Simulation summary

CaNi$_{4}$Ga$_{6}$ (#187); r2SCAN meta-GGA; enthalpy of formation: -0.4 eV/atom